Simulation summary

Q: What does GGA-PBEsol give for Cd5ZnP2BiAs [Amm2] (-1.5% biaxial strain in the (001) plane)?
A: The a-axis length is 6.611 Å, the b-axis lattice constant is 8.468 Å, the length of lattice vector c is 8.533 Å, the mass per unit volume is 6.767 g/cm³, the average nearest-neighbor distance is 2.516 Å and the minimum distance from Cd to its nearest neighbors is 2.546 Å.

Q: What does GGA-PBE give for ScCu2 [I41/amd, #141]?
A: The density of electronic states g(E) within roughly 0.4 eV on either side of the Fermi level is 0.676 states/eV per atom.